La3Ti2TaO11 (Pmc21) by r2SCAN shifted to the HSE06 gap -> refractive index at long wavelengths 2.14, electronic permittivity 4.59, refractive index at 589 nm 2.20, birefringence at long wavelengths 0.021, birefringence at 589 nm 0.026, Abbe number 30
Ca3Th2HfP6 (C2/m) by DFT (r2SCAN) -> hole mass (along a) 0.40 m_e, hole mass (along b) 0.41 m_e, hole mass (normal to the ab plane) 0.71 m_e